Cd6MnTe7 in R3m, rhombohedral | r2SCAN meta-GGA | net spin moment 0.36 μB per atom
Fe2IrZn in Cmmm, orthorhombic, 120° magnetic spiral | DFT (PBEsol) | net spin moment 0.00 μB per atom
YFeC2 in Amm2, orthorhombic | SOGGA11 | net spin moment 0.17 μB per atom
CaCu3O4 in Cmmm, orthorhombic | DFT (PBEsol) | net spin moment 0.04 μB per atom
FeRu7 in Fm-3m, cubic | DFT (PBEsol) | net spin moment 0.18 μB per atom
hexagonal Gd2O3 in P-3m1, +1.6% biaxial strain in the (11-20) plane | HSE06 hybrid DFT | net spin moment 2.80 μB per atom
RbMgCrCl6 in P312, trigonal, constrained to the RbMgCrBr6 lattice | r2SCAN meta-GGA | net spin moment 0.33 μB per atom
Nb2Co7 in C2/m | MGGAC | net spin moment 1.09 μB per atom
MoPt2S6 in C2/m, monoclinic | rev-vdW-DF2 | net spin moment 0.18 μB per atom
VPd3 in Pm-3m, cubic, (001)-plane biaxial strain: +1%, cell clamped out of plane | r2SCAN-L | net spin moment 0.35 μB per atom
BaIrSnO6 in P312, trigonal | revTPSS (remark: doubtful: the run may have ended in a false, metastable or unconverged electronic or spin state) | net spin moment 0.00 μB per atom
VFeCoGa in F-43m, cubic, +1.6% [001] uniaxial strain | MS1 | net spin moment 0.25 μB per atom
Mn2GeCl6 in C2/m, monoclinic, ++−− spin pattern | CAM-B3LYP | net spin moment 0.00 μB per atom
Sr2RuSnO6 in P4/mmm | r2SCAN meta-GGA | net spin moment 0.20 μB per atom
LiP2VS6 in P2/c, monoclinic | rev-vdW-DF2 (remark: not the ground state) | net spin moment 0.18 μB per atom
epsilon-tricobalt nitride, (11-20) plane strained biaxially by -1.5% | HSE06 hybrid DFT | net spin moment 1.00 μB per atom